Simulation summary

silver(I) nitrate (R-3c, No. 167) by HSE06 -> D_calc 4.072 g cm⁻³, average nearest-neighbor distance 1.502 angstrom, unit cell dimension a 5.225 angstrom, c lattice constant 17.58 angstrom, Ag–neighbour distance averaged over the 6 closest atoms 2.505 angstrom; vs measured: a = 5.203, c = 17.045 Å (calcite type (NaNO3 structure), hexagonal cell, 437 K); AgNO3 (orthorhombic, Pbca): density 4.35 g/cm³
RbIF6 (R-3, No. 148) by r2SCAN -> D_calc 4.015 g cm⁻³, average nearest-neighbor distance 2.119 angstrom, unit cell dimension a 7.731 angstrom, c lattice constant 7.822 angstrom, mean bond length between the Rb site and its 12 nearest neighbours 3.055 angstrom
Mo2W2Se3S5 (Cm, No. 8) by r²SCAN+D3(BJ) -> D_calc 6.998 g cm⁻³, average nearest-neighbor distance 2.430 angstrom, unit cell dimension a 25.94 angstrom, lattice constant b 3.216 angstrom, c lattice constant 5.561 angstrom, conventional unit cell angle β 101.8 deg
MnFeSi8 (Cmmm, No. 65) by r2SCAN -> D_calc 3.876 g cm⁻³, average nearest-neighbor distance 2.305 angstrom, unit cell dimension a 5.302 angstrom, lattice constant b 10.22 angstrom, c lattice constant 5.307 angstrom, Fe–neighbour distance averaged over the 8 closest atoms 2.303 angstrom